First-principles data

- SbAsO4 (P2_1/m): r2SCAN ρ 4.72 g/cm^3, decomposition energy (negative if stable) 21 meV atom⁻¹, energy of cohesion 4.17 eV/atom
- Sc2ZrGa (P4/mmm): r2SCAN ρ 4.97 g/cm^3, decomposition energy (negative if stable) 89 meV atom⁻¹, energy of cohesion 4.47 eV/atom, Fermi-level density of states 0.78 per eV per atom
- Pt3In2 (Pnma): r2SCAN modulus of elasticity in shear 53 GPa, Young's modulus (Y) 143 GPa
- MgZnSiO4 (Imma): r2SCAN E_form -2.60 eV/atom
- Ba2CaH2O2 (I4/mmm): HSE06 total magnetic moment per atom 0.00 μ_B/atom
- Zr4AlC3 (P6_3/mmc): r2SCAN total magnetic moment per atom 0.00 μ_B/atom
- Sc2OsSi2 (C2/m): r2SCAN cell volume per atom 17.2 Å³ per atom
- Mo6Ni16As7 (Fm-3m): r2SCAN total magnetic moment per atom 0.00 μ_B/atom
- Ba2Ta15O32 (R-3): r2SCANh E_form -3.03 eV/atom
- Er2NiRhAs2 (P-6m2), (10-14) surface plane, without spin polarization: r2SCAN+rVV10 specific surface energy 1.45 J/m2
- TaMnSi (Pnma): r2SCAN theoretical energy band gap 0.00 eV
- LaBiO4 (C2/c): r2SCAN bulk modulus K 122 GPa
- ZrSnO3 (R-3): r2SCAN ρ 4.70 g/cm^3, decomposition energy (negative if stable) 132 meV atom⁻¹, energy of cohesion 6.14 eV/atom
- MgBeAl2Si2N6 (Cm): r2SCAN bulk modulus K 209 GPa
- InGeAsO6 (P-31c), (10-12) surface plane: r2SCAN+rVV10 VBM depth below vacuum (semi-local functional) 8.40 eV, E_vac − E_CBM (semilocal DFT) 5.61 eV
- YCd16Zn15NTe31 (Cm): a learned potential, on a structure that the potential relaxed and DFT didn't MLIP-relaxed volume (no DFT relaxation) 30.51 Å³ per atom, formation energy from a machine-learning potential on its own relaxed structure without DFT relaxation -0.551 eV/atom, MLP-predicted formation energy with respect to competing phases for a structure relaxed by the MLP only, without DFT 48 meV atom⁻¹
- Ni6Sn2Si (P-62m): r2SCAN ρ 8.67 g/cm^3, decomposition energy (negative if stable) 86 meV atom⁻¹, energy of cohesion 4.57 eV/atom, Fermi-level density of states 0.26 per eV per atom
- AcMo6S8 (R-3): r2SCAN cell volume per atom 19.3 Å³ per atom
- Nb2Mo3O14 (Pm), (110) surface plane: r2SCAN (remark: may be polar) specific surface energy 0.96 J/m2
- SrCaO2 (R-3m): r2SCAN E_form -3.07 eV/atom
- V6CN (P-1): r2SCAN theoretical energy band gap 0.00 eV
- Sc2PtSi6 (Cmmm): r2SCAN bulk modulus K 103 GPa
- B4AsP3 (P6_3mc): r2SCAN+rVV10 bulk modulus K 165 GPa
- InGaS2 (I4/mcm): r2SCAN+rVV10 total magnetic moment per atom 0.00 μ_B/atom